First-principles data

## Ag2Cu3Al5 (Cm), -0.8% biaxial strain in the (100) plane
DFT-LDA results
density of states N(E) averaged over approximately EF ± 0.2 eV: 0.229 states/eV per atom

## MgZrPd2 (P4/mmm, #123)
HSE06 hybrid DFT results
density of states N(E) averaged over approximately EF ± 0.2 eV: 0.455 states/eV per atom
mean Fermi speed: 6.165 10⁵ m/s
energy relative to the Fm-3m phase: 27.62 meV atom⁻¹

## AlSb (Cmcm, #63)
WC results
density of states N(E) averaged over approximately EF ± 0.2 eV: 0.329 states/eV per atom
mean Fermi speed: 8.552 10⁵ m/s

## SmCo2P2 (I4/mmm, #139), uniaxial [001] strain of -1.6%
GGA-PBEsol results
density of states N(E) averaged over approximately EF ± 0.2 eV: 2.032 states/eV per atom
spin polarization near the Fermi level: 77.79 %
largest atomic spin magnetic moment: 5.291 μB
E_strained − E_unstrained: 1.167 meV atom⁻¹
uniaxial stress σ (positive in tension): -1.934 GPa

## La5Ag4Sn (P4/mmm)
LDA (VWN) results
density of states N(E) averaged over approximately EF ± 0.2 eV: 1.114 states/eV per atom

## CaScAu2Ge2 (P-3m1, #164)
AM05 results
density of states N(E) averaged over approximately EF ± 0.2 eV: 0.465 states/eV per atom

## TiCo2Al (P4/mmm, #123)
HSE12 results
density of states N(E) averaged over approximately EF ± 0.2 eV: 0.340 states/eV per atom
mean Fermi speed: 4.749 10⁵ m/s

## W2Co3Ag3 (Amm2, #38), pressure: 2.5 GPa
GGA-PBEsol results
density of states N(E) averaged over approximately EF ± 0.2 eV: 1.004 states/eV per atom

## CdAg3 (Cmcm)
LDA (VWN) results
density of states N(E) averaged over approximately EF ± 0.2 eV: 0.236 states/eV per atom

## LiHf3O6 (Cm, #8)
AM05 results
density of states N(E) averaged over approximately EF ± 0.2 eV: 0.340 states/eV per atom

## Ag5Cu3 (P2/m), -0.8% biaxial strain in the (001) plane
r2SCAN+SOC results
density of states N(E) averaged over approximately EF ± 0.2 eV: 0.289 states/eV per atom

## AgCu2I4 (P-42m), +2% biaxial strain in the (110) plane, other dimensions held
GGA-PBEsol results
density of states N(E) averaged over approximately EF ± 0.2 eV: 0.764 states/eV per atom
E_strained − E_unstrained: 3.889 meV atom⁻¹
mean biaxial stress (tension positive): 0.969 GPa

## Mn4Pd5 (I4/mmm, #139), using the Mn4Co5 cell parameters
GGA-PBEsol results
density of states N(E) averaged over approximately EF ± 0.2 eV: 1.148 states/eV per atom

## Ba2OsP2 (I4/mmm, #139)
DFT-LDA results
density of states N(E) averaged over approximately EF ± 0.2 eV: 0.539 states/eV per atom
spin polarization near the Fermi level: -31.17 %
largest atomic spin magnetic moment: 0.350 μB

## Fe2CrCSn (P4/mmm, #123), +1% isotropic strain within the (001) plane
GGA-PBEsol results
density of states N(E) averaged over approximately EF ± 0.2 eV: 0.830 states/eV per atom
spin polarization near the Fermi level: -14.58 %
largest atomic spin magnetic moment: 1.319 μB
orbital moment m_orb of the most strongly magnetic element: 0.021 μB
E_strained − E_unstrained: 1.764 meV atom⁻¹
mean biaxial stress (tension positive): 2.899 GPa

## Sr2Zn7Al (P-4m2, #115)
DFT-LDA results
density of states N(E) averaged over approximately EF ± 0.2 eV: 0.479 states/eV per atom